Computed values

r2SCAN+U predicts that the tetragonal SrMnF$_4$ (001) surface (space group #88) (top layer 2 F, then SrMn) has a surface energy σ of 0.59 J m-2.